orthorhombic cobalt phosphosulfide (CoPS) [Pca2₁, orthorhombic] by HSE06 hybrid DFT -> computed smallest direct gap 2.547 eV